Calculated properties

crystal, space group, functional, remark, computed bandgap energy [eV]
ZnSiBi₂, P4/mmm, DFT (LDA), -, 0.00
Mn₄Li₁₂SO₁₁, Amm2, DFT-HSE06, not the ground state, 1.53